monoclinic hafnium(IV) oxide, Mo interstitial, charge -3, spin 1/2, about C1 symmetry, nucleus: O with 3 Hf at 2.05 to 2.10 Å, 2.97 Å from the atom with the most spin by DD-PBE0 on HSE06 geometries (remark: this charge is never the stable one) -> isotropic ¹⁷O HFCC -32.9 MHz, axial component of the ¹⁷O hyperfine tensor, (A∥ − A_iso)/2 -6.88 MHz, ¹⁷O quadrupole coupling constant 0.93 MHz, net unpaired spin inside the atomic Voronoi polyhedron 0.078 electrons
amorphous SiO2 with 4.1 OH per nm², reaction O-[C3H9Si]* + AlCl3 → O-AlCl2* + [C3H9Si]Cl at a full inhibitor layer of (dimethylamino)trimethylsilane (bound by SiMe3(NMe2) + H* → SiC3H9* + C2H7N; 2.8 per nm²), less one molecule per cell,, 1.45 nm² cell, gas at 10 Pa by transition-state theory on rev-vdW-DF2//r²SCAN+rVV10 (remark: not checked against measurements; one patch of a glass that a learned potential made; the slab has a lower form; with estimated vibrations) -> log10 k_fwd (k_fwd in s⁻¹, adsorbed reactant) at 250 °C -2.1
isolated system of one neutral molybdenum atom and one neutral hafnium atom, ΔE = E_pair − ΣE_atom, lowest electronic state identified by scalar-relativistic LDA (remark: not checked against measurements) -> interaction energy at a separation of 0.8 Å 586.2 eV, interaction energy at a separation of 0.9 Å 344.8 eV, interaction energy at a separation of 1 Å 204.0 eV
Al-doped Σ5 (210)[001] symmetric tilt grain boundary of bcc Mo, solute at the most compressed Mo site of the GB, 1 atom per 0.89 nm² by r2SCAN (remark: this method missed its lab check) -> solute segregation energy, referenced to a substitutional site in bulk Mo (negative values favour segregation) -0.19 eV
a 3-layer stack of MoSe2 in AbA CaC AbA stacking, sites lettered from the bottom, anions in capitals by HSE06 on r²SCAN+rVV10 geometries (remark: not checked against measurements) -> computed electronic band gap 1.63 eV
O at the coincidence-site-lattice interface Ir(111)/bcc Ta(110), 0.77 nm² of interface per solute atom, supercell with 6:5 surface cells, rotation angle 19.5°, in-plane strains in Ta of 0.8% and -1.3% by r2SCAN (remark: not checked against measurements; an idealized interface, with no sites tried inside the Ta; the conductor would break within itself first) -> solute free-surface segregation energy, Ir fracture surface vs bulk Ir substitutional site (negative if favourable) -3.74 eV
interstitial hydrogen in amorphous indium gallium oxide (In:Ga = 1:2), averaged over samples, Fermi level at EC, chemical potential from ½H2 by DD-PBE0 (remark: a learned potential made the glass; the activation energy is too high, to judge by measurements) -> formation plus migration energy for long-range diffusion, from the lowest-energy site, charge state +1 0.99 eV
B-doped Si (Fd-3m, 2.3×10²⁰ cm⁻³, 0.463 at.% substitutional B), regularly spaced neutral dopants, constrained to the pristine r2SCAN cell by r2SCAN -> average relative lattice constant change expected on relaxing the supercell -0.139 %, Δa/a per unit doping concentration -6.04 Å3
amorphous InGaZnO4, O atom (bonded to 1 In, 1 Ga and 1 Zn; to 1 In, 1 Ga and 2 Zn without the defect; 2.60 Å from the defect) at an O vacancy holding one H (charge +1; as H on metal; the missing O was bonded to 1 In, 1 Ga and 1 Zn; nearest metals Zn at 1.9 Å, Ga at 2.0 Å, In at 2.2 Å, Ga at 2.6 Å and Ga at 2.9 Å) by r2SCAN (remark: such values missed their lab check; a learned potential made the glass) -> oxygen-17 quadrupolar coupling C_Q 4.05 MHz, η (EFG) 0.46
atomic Al adsorbed on Rh(111) precovered with 9.9 AlCl per nm², 1.01 nm² cell by rev-vdW-DF2 (remark: the layer rearranges into a higher form than its reference, and a lower one may exist) -> d(Al_ads–Rh_surf), shortest 2.43 angstrom
α-aluminum(III) oxide, C interstitial, total magnetic moment 1 μB for q = +3 and 0 μB for q = +2 by r²SCAN + one-dimensional multiphonon theory with HSE06 coupling (remark: the same atoms are lower as another defect; the repulsion is overstated; such values missed their lab check badly, and real capture can be far faster) -> direct NMP hole capture cross section, 300 K, charge state +2 1.4e-20 cm²
amorphous In-Ga-Zn oxide (In:Ga:Zn = 1:3:6), Zn atom (bonded to 3 O; to 4 O without the defect; 1.55 Å from the defect) at an O vacancy (charge 0; the missing O was bonded to 1 Ga and 3 Zn; nearest metals Zn at 1.5 Å, Zn at 1.6 Å, Zn at 1.9 Å, Ga at 2.6 Å and Zn at 3.1 Å) by LAK on r²SCAN geometries (remark: such values missed their lab check; a learned potential made the glass; includes a lasting rearrangement of the glass) -> C_Q(⁶⁷Zn) -15.9 MHz
germanium (Ge) (Fd-3m, No. 227), substitutional O on the Ge site at the (111) extrinsic stacking fault, in the q = 0 charge state by r²SCAN (VASP) -> Bader charge on O at the site closest to the fault plane -1.2 e, minimum O–Ge separation for the site nearest the fault plane 1.860 angstrom, O off-site displacement (site nearest the fault plane) 0.92 angstrom, QTAIM charge of O at a site remote from the fault -1.2 e, d_min(O–Ge) far from the fault 1.855 angstrom, off-center displacement of O far from the fault 0.96 angstrom
layer of atomic O on the Cu(111) surface, 15.8 O atoms per nm² by RPBE on rescaled rev-vdW-DF2 geometries (remark: the same calculation in rev-vdW-DF2 missed its lab check on pure metals; magnetic, but relaxed without spin; metastable, as a structure with a displaced host atom lies over 1 eV lower) -> mean adsorption energy per O atom (O taken from gaseous H2O minus H2, negative if exothermic) 2.56 eV
clean (010) surface of orthorhombic NiSi (Pnma, b < a and b < c), MoCl5 adsorbed on a full inhibitor layer of aniline (bound by aniline → C6H6N* + H*; 2.7 per nm²), less one molecule per cell,, 1.13 nm² periodic slab model by transition-state theory on r²SCAN+rVV10 (remark: not checked against measurements; the slab has a lower form; with estimated vibrations) -> Arrhenius Ea for molecular desorption at 400 °C 3.32 eV, log10(ν_des / s⁻¹) for desorption of the intact molecule at 400 °C 17.5, log10[k_des,mol (s⁻¹)] at 250 °C -14.5, log10[k_des,mol (s⁻¹)] at 400 °C -7.3, log10[k_des,mol (s⁻¹)] at 550 °C -2.8
Pt_Al defect in the topmost plane of the Al-terminated (110) surface of Al3Ti by r²SCAN+rVV10 on rescaled rev-vdW-DF2 geometries (remark: the same calculation in rev-vdW-DF2 missed its lab check on pure metals) -> reaction energy ΔE for host + Pt(s) → Pt-substituted host + Al(s) -0.79 eV, energy change on moving the impurity to this site from an equivalent site 5.4 Å below the surface 0.04 eV
bare Si(100), with buckled dimers (p(2×2)) versus dried amorphous SiO2, with strained, exposed Si and 1.4 free OH per nm², initial uptake of B2H6 with no inhibitor, p_precursor = 10 Pa by transition-state theory on r²SCAN+rVV10 (no better than guessing on published processes) (remark: this method missed its lab check on sticking probabilities; first steps on ideal surfaces, not a film's selectivity; one patch of a glass that a learned potential made; the limits are for a further step that takes 1 s or no time; the slab has a lower form; this approach missed its lab check on selectivity; uptake on bare Si may be too low) -> log10[r_uptake(bare Si)/r_uptake(dried SiO2)] at 500 °C (lower bound) 1.3, log10[r_uptake(bare Si)/r_uptake(dried SiO2)] at 600 °C (lower bound) -0.4, upper bound of the log10 uptake rate on bare silicon relative to dried SiO2 at 500 °C 5.6, upper bound of the log10 uptake rate on bare silicon relative to dried SiO2 at 600 °C 5.9
gas-phase reaction Cu(Me-amd) → CuH + CH3NC(CH3)NCH2, Me-amd: N,N'-dimethylacetamidinate by RPBE//PBE0-D3(BJ) (remark: not checked against measurements) -> heat of reaction, ΔH, at 298 K 108.0 kJ mol⁻¹
bare Ru(0001), reaction Ru(EtCp)2 → C14H17Ru* + H* (by C-H scission; Ru(EtCp)2 = bis(ethylcyclopentadienyl)ruthenium) at a full inhibitor layer of pentanenitrile (bound by BuCN → C5H8N* + ½ H2; 2.5 per nm²), 1.57 nm² cell, gas at 10 Pa by transition-state theory on optB88-vdW//r²SCAN+rVV10 (remark: not checked against measurements; an unconfirmed saddle; assumes that the H is carried off; with estimated vibrations) -> log10 of the site-normalized net reaction rate in s⁻¹ at 150 °C, with competing channels neglected 1.2, log10 of the site-normalized net reaction rate in s⁻¹ at 250 °C, with competing channels neglected 0.6, log10 of the site-normalized net reaction rate in s⁻¹ at 350 °C, with competing channels neglected 0.3
H-saturated Si(100)-(2×1) dimer surface, one H per dimer atom, reaction Si-H* + SiH2I2 → Si-SiH2I* + HI (ligand exchange on a hydrogen-ended surface), 1.18 nm² simulation cell by HSE06-D3(BJ)//r²SCAN+rVV10 (remark: not checked against measurements) -> binding energy before reaction (negative if bound) -0.62 eV, energy of reaction between isolated reactants and isolated products 0.18 eV, pre-desorption reaction energy, from separated reactants to adsorbed products -0.12 eV, ΔE_des of the gaseous product 0.30 eV
RhCl(CO)2·CH3CH(CH3)OH adduct preceding gas-phase protolysis to Rh(CH3CH(CH3)O)(CO)2 and HCl, spin-zero state by ωB97X-D3(BJ) -> entropy minus the summed entropies of the isolated reactants, all at 1 bar and 298 K -183.6 J/(mol K), Hirshfeld charge of the first reactant fragment -0.17 e
gas-phase reaction Ti(MeCp)(NEtMe)3 → Ti(MeCp)(NEtMe)2 + NEtMe by a collision-limit estimate on PBE0-D3(BJ) (remark: not checked against measurements) -> upper bound on log10(k∞/s⁻¹) at 200 °C -7.2, upper bound on log10(k∞/s⁻¹) at 300 °C -2.2, upper bound on log10(k∞/s⁻¹) at 400 °C 1.2
Cl_Ti at the (131) twin boundary in C54 TiSi2, replacing Ti at 3.2 Å from the GB plane, one solute per 0.73 nm² of boundary, axes chosen so that a < b < c by r2SCAN (remark: not checked against measurements; the solute relaxes over 1 Å off that site) -> energy of the segregated solute minus that of the solute on a substitutional site in bulk TiSi2 -0.23 eV
θ-CuAl2 (112)[1-10] symmetric tilt grain boundary with Ti replacing Al, solute coverage of 1.21 nm⁻² by r2SCAN (remark: may include another fault beside the boundary; a lower structure may exist) -> minimum Ti–Cu separation 2.69 angstrom, minimum Ti–Al separation 2.73 angstrom, extra boundary-normal displacement of the grains compared with the clean boundary (positive = expansion) -0.02 angstrom
H2SO4-induced rupture of the Zn–O bond of Zn(OH)(H2O)2–OZn(OH)(H2O)2 in aqueous medium (cluster representing an oxide of In, Ga, Zn or Sn, like IGZO or ITO), with 3 extra waters treated explicitly, 1 mol L⁻¹ preassembled etchant, metal first coordinates the incoming group by ωB97M-V/SMD//B3LYP-D4 (remark: this method missed its lab check; the change with temperature is unreliable; the metal has fewer neighbors than in many solids, so may react far more easily than its film; the metal may hold too few waters; ωB97M-V's barriers on metals are below measured ones; forms with a further bridge, which can be much lower, were left out) -> activation free energy at 80 °C (largest rise from the reactants or any earlier minimum) 39.3 kJ mol⁻¹, base-10 logarithm of the per-bond Eyring rate in s⁻¹ at 80 °C and a pre-associated etchant concentration of 1 mol L⁻¹ 7.1, activation free energy at 160 °C (largest rise from the reactants or any earlier minimum) 40.9 kJ mol⁻¹, base-10 logarithm of the per-bond Eyring rate in s⁻¹ at 160 °C and a pre-associated etchant concentration of 1 mol L⁻¹ 8.0
the gas-phase reaction Ag(hfac)(NH3) → Ag(hfac) + NH3, hfac: hexafluoroacetylacetonato by a collision-limit estimate on r²SCAN-D4//PBE0-D3(BJ) (remark: not checked against measurements) -> upper bound on log10(k∞/s⁻¹) at 200 °C 4.0, upper bound on log10(k∞/s⁻¹) at 300 °C 6.2, upper bound on log10(k∞/s⁻¹) at 400 °C 7.8
CH3N(C)CH2C(CH)O* → CH3N(C)CH2CO* + CH* on Ni(111) by harmonic transition-state theory on optB88-vdW//rev-vdW-DF2 (remark: the same calculation in rev-vdW-DF2 missed its lab check on barriers) -> log10(k1/s⁻¹), forward step, T = 200 °C 6.3, log10(k1/s⁻¹), forward step, T = 300 °C 7.6, log10(k1/s⁻¹), forward step, T = 400 °C 8.5, log10(k_rev/s⁻¹) at 300 °C, per site at unit coverages 6.7
the aqueous cleavage of the Si-N bond of Si(NH2)3-N(SiH3)2 (a cluster model of silicon nitride) by water (helped by H3PO4), 3 further explicit waters, etchant at 1 mol/L, associative path by B3LYP-D4/C-PCM (remark: this method missed its lab check; probably overstates the barrier, as another protonated group would leave first; ωB97M-V's Si-N barriers are far below those from measured etch rates) -> rise in G at 25 °C evaluated between the same two points as the ωB97M-V barrier 83.5 kJ mol⁻¹
LiF(100), reaction Li* + F* + SiCl4(g) → Li vacancy + LiCl(g) + SiFCl3(g) at a top Li atom (originally bonded to 5 F), 1.18 nm² cell by ωB97M-V//r²SCAN+rVV10 (remark: r2SCAN+rVV10 missed its lab check on which materials etch) -> overall reaction energy per removed atom 3.17 eV
gas-phase dissociative ionization e⁻ + HfCpF3 → HfF3 + Cp⁺ + 2 e⁻ by r²SCAN-D4//ωB97X-D3(BJ) (remark: not checked against measurements) -> Eth (thermochemical, 0 K) 12.39 eV
beta-trisilicon tetranitride, N(2c) site, on the C3 axis by PBEsol -> nitrogen–silicon distance for the 3 closest silicon neighbors 1.73 angstrom, N–Si stretching force constant for the 3 nearest Si neighbors 16.2 eV/Å²
wurtzite Al0.67Sc0.33N with Ga on 8.33% of the cation sites, (0001) film at 0% biaxial strain, one quasi-random Al28Sc16Ga4N48 cell by r²SCAN+rVV10 -> mean Bader charge on Al atoms 2.49 e, mean Bader charge on Sc atoms 1.88 e, mean Bader charge on Ga atoms 1.63 e, mean Bader charge on N atoms -2.22 e